DFT results

* rock-salt cadmium(II) sulfide, under biaxial strain of +1.2% in the (111) plane: revM11 computed Eg (direct) 7.515 eV; vs experimental value: unstrained CdS (P63mc): band gap 2.4 eV (295 K)
* FePt2Ni (Pmmm): HSE electronic density of states near the Fermi level (within about 0.2 eV) 0.308 states/eV per atom, spin polarization ratio near the Fermi energy -29.57 %, maximum site-projected spin moment 3.593 Bohr magnetons
* ZnY2GeN4 (I-42m): N12 softest optical mode frequency at q = 0 (negative if unstable) 139.3 1/cm
* Nb2CrMn (Fm-3m): AM05 electronic density of states near the Fermi level (within about 0.2 eV) 0.792 states/eV per atom, ⟨vF⟩ 3.992 10⁵ m/s, Hill shear modulus 87.77 GPa, E_VRH 233.7 GPa, C11 422.6 GPa, C12 134.9 GPa
* Sc3Ag3ReSe8 (R-3m): GGA-PBEsol magnetization M 0.2 Bohr magnetons per atom
* silver indium ditelluride (P3m1), under biaxial strain of -1.6% in the (0001) plane: GGA-PBEsol unit cell dimension a 4.486 Å, lattice constant c 7.482 Å, mass per unit volume 6.087 g/cc, mean nearest-neighbour (NN) spacing 2.721 Å, distance from tellurium to the closest atom in its first coordination shell 2.675 Å, longest Te bond length in the first coordination shell 2.888 Å; vs experimental value: unstrained AgInTe2 (chalcopyrite, I-42d): density 6.12 g/cm³ (X-ray)
* ordered Pb2SnS0.5Te2.5 (P3m1): HSE computed Eg (direct) 0.652 eV
* Ge5H10N2Te2 (C2/c), at a pressure of 6 GPa: rVV10 CBM effective mass 0.55 m_0
* BaScAuTe3 (Cmcm): AK13 computed bandgap 1.0 eV
* MgCd3STe3 (R3m): GGA-PBEsol (remark: without LO-TO splitting) ω_max(Γ) 282 1/cm
* HfZr2NbS8 (I4/mmm): MACE-MPA-0 (machine-learned potential) ΔHf -1.1 eV atom⁻¹
* Zn2OS (I-42d): PET-MAD-S 1.6 (machine-learned potential) (remark: without LO-TO splitting) ω_max(Γ) 479 1/cm